According to r2SCAN, CuAu-ordered CuInS$_2$ (space group P$\bar{4}$m2, No. 115) has a net magnetization of 0.00 μB/atom.
At the HSE06 level, LiCd$_2$AlTe$_4$ (space group I$\bar{4}$, No. 82) shows a net magnetization of 0.00 μB/atom.
According to rev-vdW-DF2, Rb$_3$TaS$_6$ (space group P2$_1$, No. 4) has a net magnetization of 0.00 μB/atom.
At the r²SCAN+rVV10 level, YSn$_2$TaN$_4$ (space group C2/m, No. 12) shows a net magnetization of 0.00 μB/atom.
At the r²SCAN+U+rVV10 level, TiN2O6 (space group P-1) shows a net magnetization of 0.00 μB/atom.
At the HSE06 level, CsPN$_2$ (space group C2/c, No. 15) shows a net magnetization of 0.00 μB/atom.
At the PBEsol level, Ga$_2$Ge$_7$ (space group R$\bar{3}$m, No. 166) shows a net magnetization of 0.00 μB/atom.
According to r2SCAN, SrCd$_2$O$_3$ (space group Immm, No. 71) has a net magnetization of 0.00 μB/atom.